First-principles data

compound	system	method	remark	nearest-neighbour distance of C [Å]	carbon coordination number
additional C atom in a-Ta4N	mean over configurations, highest saddle point along the easiest infinite (percolating) pathway	DFT (r2SCAN)	a learned potential made the glass	2.01	4.3